First-principles data

Crystal	Case	Method	Remark	Mean ICOHP of the intact back bonds to Au before the modification (surface Au bonded to 1 O of the added atoms) [eV]	Mean ICOHP of the intact back bonds to Au after the modification (surface Au bonded to 1 O of the added atoms) [eV]
initially unpassivated gold (111) surface with oxygen adsorbed to an areal density of 3.4 atoms/nm²	0.87 nm² cell	r²SCAN+rVV10	a rebuilt layer, which a real surface needn't reach; from a provisional projection	-0.68	-0.62